Simulation summary

crystal  space group  case  functional  remark  result
monoclinic HfO2  P21/c  Fe on Hf's site, net spin 5 μB at charge +1 and 4 μB at charge 0  DD-r2SCAN  the spin is unsure; a lower electronic state was found; the host also self-traps holes; from an extrapolated curve; such barriers missed their lab check, and real ones can be far lower  classical barrier for hole capture at charge state 0 (configuration-coordinate diagram) 0.00 eV; Marcus barrier for hole capture in charge state 0 0.01 eV
monoclinic zirconia  P2₁/c, no. 14  substitutional Cr on the Zr site (Cr_{Zr}), total spin moment of 3 μB in the -1 charge state and 4 μB in the -2 charge state  HSE06  one vibration describes it poorly; such barriers missed their lab check, and real ones can be far lower  classical barrier for electron capture at charge state -1 (configuration-coordinate diagram) 0.05 eV; Eb (Marcus), electron capture, q = -1 0.09 eV
β-silicon nitride  -  substitutional Pt on the Si site (Pt_{Si}), total spin moment of 0 μB in the 0 charge state and 1 μB in the -1 charge state  HISS  a lower electronic state was found; such barriers missed their lab check, and real ones can be far lower  classical barrier for hole capture at charge state -1 (configuration-coordinate diagram) 1.39 eV; Marcus barrier for hole capture in charge state -1 0.66 eV
GaN (gallium nitride)  -  substitutional Ge on the N site (Ge_{N}), total spin moment of 1 μB in the 0 charge state and 0 μB in the -1 charge state  HISS  such barriers missed their lab check, and real ones can be far lower  classical barrier for electron capture at charge state 0 (configuration-coordinate diagram) 0.58 eV; Eb (Marcus), electron capture, q = 0 0.67 eV; Marcus barrier for hole capture in charge state -1 1.04 eV
Si (silicon)  -  substitutional Au impurity (Au_{Si}), total spin moment of 2 μB in the +1 charge state and 1 μB in the 0 charge state  r²SCAN  the spin is unsure; a lower electronic state was found; from an extrapolated curve; such barriers missed their lab check, and real ones can be far lower  classical barrier for hole capture at charge state 0 (configuration-coordinate diagram) 0.00 eV
Ge (germanium)  -  substitutional Re impurity (Re_{Ge}), total spin moment of 1 μB in the 0 charge state and 0 μB in the -1 charge state  HISS  such barriers missed their lab check, and real ones can be far lower  classical barrier for electron capture at charge state 0 (configuration-coordinate diagram) 1.94 eV; Eb (Marcus), electron capture, q = 0 2.18 eV; classical barrier for hole capture at charge state -1 (configuration-coordinate diagram) 0.39 eV; Marcus barrier for hole capture in charge state -1 0.34 eV
AlN (aluminum nitride)  -  N antisite on the Al site (N_{Al}), total magnetization (μB): 0 for q = 0, 1 for q = -1, metastable minimum for q = -1  DD-r2SCAN  a lower electronic state was found; such barriers missed their lab check, and real ones can be far lower  classical barrier for electron capture at charge state 0 (configuration-coordinate diagram) 0.30 eV; Eb (Marcus), electron capture, q = 0 0.22 eV
4H-silicon carbide  P6₃mc, no. 186  substitutional B on the Si site (B_{Si}), hexagonal Si site, spin moment 1 μB in charge state 0 and 0 μB in charge state -1  DD-r2SCAN  such barriers missed their lab check, and real ones can be far lower  classical barrier for electron capture at charge state 0 (configuration-coordinate diagram) 1.78 eV
InGaZnO₄ (IGZO)  P2/m, no. 10  substitutional Ag on the Ga site (Ag_{Ga}), cation-ordered structure, total magnetic moment 1 μB for q = +1 and 0 μB for q = 0  HSE06  from an extrapolated curve; such barriers missed their lab check, and real ones can be far lower  classical barrier for electron capture at charge state +1 (configuration-coordinate diagram) 1.16 eV; Eb (Marcus), electron capture, q = +1 1.16 eV; Marcus barrier for hole capture in charge state 0 0.08 eV
α-quartz SiO2  P3221  interstitial N, net spin 0 μB at charge -1 and 1 μB at charge -2, in a metastable form at charge -1  HISS  a lower electronic state was found; one charge is never the lowest (negative U); one vibration describes it poorly; such barriers missed their lab check, and real ones can be far lower  classical barrier for electron capture at charge state -1 (configuration-coordinate diagram) 0.59 eV
beta-Ga2O3  C2/m  N on O's site, on the O site with 3 Ga neighbours at a mean 1.91 Å, net spin 0 μB at charge +3 and 1 μB at charge +2, in a metastable form at charge +3  HISS  one charge is never the lowest (negative U); a lower electronic state was found; the host also self-traps holes; such barriers missed their lab check, and real ones can be far lower  classical barrier for hole capture at charge state +2 (configuration-coordinate diagram) 0.03 eV; Marcus barrier for hole capture in charge state +2 0.03 eV
c-indium oxide  -  substitutional S on the O site (S_{O}), total spin moment of 1 μB in the +1 charge state and 0 μB in the 0 charge state  r²SCAN  one charge is never the lowest (negative U); such barriers missed their lab check, and real ones can be far lower  classical barrier for electron capture at charge state +1 (configuration-coordinate diagram) 0.01 eV
zinc-blende GeSi  F4̄3m, no. 216  substitutional N on the Si site (N_{Si}), ordered compound, not a random alloy, M_tot(q = +1) = 0 μB, M_tot(q = 0) = 1 μB  r²SCAN  from an extrapolated curve; such barriers missed their lab check, and real ones can be far lower  classical barrier for electron capture at charge state +1 (configuration-coordinate diagram) 1.84 eV
HfZrO4  Pc  W on Hf's site, net spin 1 μB at charge +1 and 2 μB at charge 0  HISS  the host also self-traps holes; from an extrapolated curve; such barriers missed their lab check, and real ones can be far lower  classical barrier for hole capture at charge state 0 (configuration-coordinate diagram) 2.13 eV